Computed values

product complex of the gas-phase protolysis Mo(CH2CHCH2)Cp(CO)2 + HBr → MoCpBr(CO)2 + CH3CHCH2, in the singlet electronic state
functional: r²SCAN-D4//ωB97X-D3(BJ)
remark: not checked against measurements
298 K enthalpy referenced to the isolated reactants: -81.4 kJ/mol

In-Ga-O in the amorphous phase (In:Ga at. ratio 3:1), In atom (bonded to 6 O; 3.59 Å from the defect) at an O vacancy with one H 2.3 Å away (charge -1; as H on metal; the missing O was bonded to 4 In; the metals nearest to the vacant site are Ga at 1.6 Å, In at 2.2 Å, In at 2.3 Å, In at 2.6 Å and In at 3.7 Å)
functional: LAK on r²SCAN geometries
remark: such values missed their lab check, which had only other elements; a learned potential made the glass; it may ionize in a larger cell; metals trap two of the electrons, and in HSE06 such forms are almost never as stable as charge +1
indium-115 quadrupolar coupling C_Q: 267 MHz